Computed values

Task: estimate the PBE0-D3(BJ) result for the gas-phase reaction Mg(hfac)2 → Mg(hfac) + hfac (hfac: hexafluoroacetylacetonato).
Answer: reactant Mg-O distance to the leaving group 1.950 Å, total Mayer-Wiberg bond order to the leaving ligand 0.31, net Bader charge on the leaving group in the reactant -0.89 e and electronic bond dissociation energy without fragment relaxation 580 kJ/mol

Task: estimate the PBE0-D3(BJ) result for the gas-phase reaction Mg(OMe)2 → Mg(OMe) + OMe.
Answer: reactant Mg-O distance to the leaving group 1.756 Å, total Mayer-Wiberg bond order to the leaving ligand 0.30, relaxed stretching force constant of the bond being broken 367 N/m, net Bader charge on the leaving group in the reactant -0.88 e and electronic bond dissociation energy without fragment relaxation 379 kJ/mol

Q: What does PBE0-D3(BJ) give for the gas-phase reaction Mg(OAc)2 → Mg(OAc) + OAc?
A: The reactant Mg-O distance to the leaving group is 1.999 Å, the total Mayer-Wiberg bond order to the leaving ligand is 0.30, the net Bader charge on the leaving group in the reactant is -0.88 e and the electronic bond dissociation energy without fragment relaxation is 537 kJ/mol.

Q: What does PBE0-D3(BJ) give for the gas-phase reaction Mg(OiPr)2 → Mg(OiPr) + OiPr?
A: The reactant Mg-O distance to the leaving group is 1.760 Å, the total Mayer-Wiberg bond order to the leaving ligand is 0.31, the relaxed stretching force constant of the bond being broken is 341 N/m, the net Bader charge on the leaving group in the reactant is -0.88 e and the electronic bond dissociation energy without fragment relaxation is 384 kJ/mol.

Task: estimate the PBE0-D3(BJ) result for the gas-phase reaction MgCl(OtBu) → MgCl + OtBu.
Answer: reactant Mg-O distance to the leaving group 1.751 Å, total Mayer-Wiberg bond order to the leaving ligand 0.31, relaxed stretching force constant of the bond being broken 378 N/m, net Bader charge on the leaving group in the reactant -0.88 e and electronic bond dissociation energy without fragment relaxation 385 kJ/mol

Task: estimate the PBE0-D3(BJ) result for the gas-phase reaction MgCp2(OH2) → MgCp2 + H2O.
Answer: reactant Mg-O distance to the leaving group 2.121 Å, total Mayer-Wiberg bond order to the leaving ligand 0.14, relaxed stretching force constant of the bond being broken 50 N/m, net Bader charge on the leaving group in the reactant -0.03 e and electronic bond dissociation energy without fragment relaxation 67 kJ/mol

Q: What does PBE0-D3(BJ) give for the gas-phase reaction Mg(thd)2 → Mg(thd) + thd (thd: 2,2,6,6-tetramethyl-3,5-heptanedionato)?
A: The reactant Mg-O distance to the leaving group is 1.936 Å, the total Mayer-Wiberg bond order to the leaving ligand is 0.32, the net Bader charge on the leaving group in the reactant is -0.89 e and the electronic bond dissociation energy without fragment relaxation is 574 kJ/mol.